Compound	Symmetry	Case	Functional	Remark	(0/−1) CTL above the VBM [eV]	(0/−1) CTL below the CBM [eV]
AlGaP2	I-42d	Co at the Ga position (Co_Ga)	hybrid DFT (HSE06)	-	0.37	1.92
w-AlN	-	Sc at the Al position (Sc_Al)	PBE0	at or just beyond a band edge in HSE06	6.12	0.21